## rhombohedral scandium sesquioxide (Sc2O3) [R-3c, no. 167]
DFT (PBE) results
calculated band gap: 4.20 eV
experimental value: Sc2O3 (cubic, Ia-3): band gap = 6.0 eV

## Sb2Se3 [Pnma]
HSE06@PBE results
calculated band gap: 1.22 eV
experimental value: band gap = 1.18 eV (298 K)

## LiNbO3-type ZnGeO3 [R3c]
DFT (PBEsol) results
calculated band gap: 1.64 eV

## rock-salt thorium monosulphide (110), 8.0 Å thin film
r2SCAN+SOC results
calculated band gap: 0.00 eV
experimental value: bulk ThS (Fm-3m): band gap = 0 eV (a metal, no gap)